First-principles data

r2SCAN meta-GGA gives TiTa₂Al₂ [P4/mbm] an E_f of -0.25 eV per atom.
N12 predicts that Ir₃Fe [Cmcm] (ε_biax = +2% in the (001) plane, all other strains zero) has a net magnetic moment μ of 0.00 Bohr magnetons per atom.
r2SCAN meta-GGA gives Pt7Mn4 [P-1] (remark: not the ground state) a ρ of 15.80 g/cc, a nearest-neighbor distance averaged over all atoms of 2.707 angstrom, a unit cell dimension a of 4.764 angstrom, a length of lattice vector b of 4.841 angstrom, a c of 7.351 angstrom and an average Mn-site bond length (12 nearest neighbors) of 2.780 angstrom.
r2SCAN meta-GGA gives MgTi3Fe4 [R-3m] (remark: doubtful) an E_f of -0.04 eV per atom.
r2SCAN meta-GGA gives Pb₆SSeTe₄ [Cm] a mean atomic volume of 32.8 Å3/atom.
vdW-DF2 gives Mn₃FePd₄ [P2/m] (ε_biax = +1% in the (001) plane, all other strains zero) a net magnetic moment μ of 1.96 Bohr magnetons per atom.
DFT (PBEsol) gives InAl₃P₂SbAs [Cm] ((100) in-plane biaxial strain of -1%) (remark: doubtful) an electron effective mass m* of 0.14 m_e.
DFT (PBEsol) gives WTi2O6 [P-31m] a mean atomic volume of 10.4 Å3/atom.